DFT results

According to PET-OMat-S (machine-learned potential), tetragonal La3Fe2B2N3 (space group I4/mmm, #139) has a lowest optical phonon at the zone centre (negative if imaginary) of 83.03 cm⁻¹. At the r2SCAN meta-GGA level, a (001)-oriented surface of orthorhombic RbMnO4 (space group Pnma, #62) (11.4 Å slab) shows an ionization energy of 7.63 eV. At the HISS level, monoclinic In6GaP5As2 (space group Cm, #8) shows a calculated widest gap near the Fermi level of 1.011 eV and a calculated gap between filled and empty levels of 1.011 eV. At the DFT (PBEsol) level, a (110)-oriented surface of tetragonal Sc3Pd2Cu (space group P4/mmm, #123) (4.6 Å slab) shows a surface energy of 1.33 J/m².